Calculated properties

- monoclinic Bi2O3(010) deposited on tetragonal ZnF2(101): r2SCAN+rVV10 with HSE06 band edges (remark: this method missed its lab check) conduction band offset of Bi2O3 with respect to ZnF2 -0.18 eV